First-principles data

* monoclinic Ho<sub>2</sub>TbRb<sub>3</sub>Se<sub>6</sub> in C2/m: r²SCAN+rVV10 (remark: 4f levels left out) computed energy band gap 2.23 eV
* triclinic C<sub>20</sub>H<sub>20</sub>N<sub>10</sub>NiO<sub>2</sub>S<sub>4</sub> in P-1: HSE06 hybrid DFT computed energy band gap 3.00 eV